The etch step (*O)Si(OH)3 + H2O(g) + H2O(g) → *OH + H2O(g) + Si(OH)4(g) (H2O breaking the last Si-O back bond, with a second H2O as the proton's relay; once the site has reacted with 2 H2O) on a-SiO2 slab carrying 1.4 free OH per nm² of surface (at the Si that starts bonded to O at 1.62, O at 1.63, O at 1.63 and O at 1.64 Å, whose 1.64 Å bond breaks, 1.45 nm² cell) was studied in HSE06-D3(BJ)//r²SCAN+rVV10 with a ωB97M-V cluster correction (remark: r2SCAN+rVV10 missed its lab check on barriers; a higher saddle may lie on the way; one patch of a glass that a learned potential made; one site of one small amorphous model; the barrier may be largely the molecule's release from another site; the surface is metastable, as it has a lower form), where its activation barrier (from the adsorbed state) equals 2.33 eV, its transition-state energy (relative to the separated reactants) equals 0.10 eV, its reverse barrier (from the adsorbed products) equals 0.80 eV and its overall barrier (largest rise from any state to a later one, desorption included) equals 3.15 eV.